First-principles data

formula & space group & case & method & result \\
\hline
Mg$_2$PbCl$_6$ & No. 162 & +1.12% shear strain between [1-100] and [11-20] & r²SCAN & median optical excitation energy 9.758 eV; E$_{strain}$ 0.169 meV/atom; shear stress σ$_s$ 0.197 GPa \\
AlLaSiO$_5$ & No. 15 & - & TASK & median optical excitation energy 13.36 eV \\